First-principles data

| Crystal | Case | Method | Remark | Result |
|---|---|---|---|---|
| α-cristobalite SiO2(101) with 4.9 × 10¹⁴ Si-CH3 cm⁻² | etch step (*O)3Si(CH3) + HF(g) + NH3(g) → (*O)3SiF + CH4(g) + NH3(g) (HF replacing CH3, with NH3 as the proton's relay), 1.63 nm² surface cell | HSE06-D3(BJ)//r2SCAN+rVV10 | r2SCAN+rVV10 missed its lab check on barriers | E_a (from the adsorbed state) 1.71 eV; E(TS) − E(separated reactants) 0.77 eV; ΔE‡_rev (adsorbed products → TS) 2.67 eV |
| amorphous Si3N4 surface with 4.3 F/nm² and 4.3 NH/nm² | etch step (*N)3SiF + FNO(g) → (*N)2SiF2 + *N(NO) (FNO breaking the Si-N back bond), at the silicon atom that originally has one 1.58 Å Si-F bond and 1.73, 1.77 and 1.80 Å Si-N bonds, losing the 1.77 Å bond, 1.16 nm² per cell | RPBE//r2SCAN+rVV10 | r2SCAN+rVV10 missed its lab check on barriers; a lower path may exist; its edge-sharing tetrahedra may be unusually reactive; one patch of a glass that a learned potential made; one site of one small amorphous model; the saddle may be that of another motion; the surface is metastable, as it has a lower form | E_a (from the adsorbed state) 0.83 eV; E(TS) − E(separated reactants) 0.81 eV; reverse barrier 0.96 eV |
| bare Si0.5Ge0.5(100), with buckled dimers (p(2×2)) | etch step (*Ge)2(*SiCl)GeCl → (*Ge)2GeCl2 + *Si (Cl moving from its neighbour; once the site has reacted with 1 Cl2), 1.22 nm² cell | RPBE//r2SCAN+rVV10 | r2SCAN+rVV10 missed its lab check on barriers; one random arrangement of the alloy | activation energy 2.04 eV |
| Cl-covered Ge(110) | reaction AsH3(g) + Cl* → AsH2* + HCl(g) (exchange with a surface group; the two bonds swap partners) at a surface Ge atom, 1.36 nm² cell | r2SCAN+rVV10 | not checked against measurements; includes the strain of a crowded layer | E_a from the adsorbed state 2.10 eV; apparent activation energy (TS relative to the separated reactants) 1.88 eV; ΔE‡_rev (adsorbed products) 2.25 eV; maximum uphill energy along the full pathway through desorption, from any state to any later one 2.10 eV |
| Si(111):F (1 F per top Si) | etch step (*Si)2SiF2 + Br2(g) → (*Si)SiBrF2 + *SiBr (Br2 breaking the Si-Si back bond; once the site has reacted with 1 F2), 1.15 nm² surface cell | HSE06-D3(BJ)//r2SCAN+rVV10 with a ωB97M-V cluster correction | r2SCAN+rVV10 missed its lab check on barriers; a lower path may exist; an adsorbed atom starts beneath the surface | E_a (from the adsorbed state) 1.32 eV; E(TS) − E(separated reactants) 1.11 eV; overall barrier height (largest energy of any state relative to any preceding state) 1.32 eV |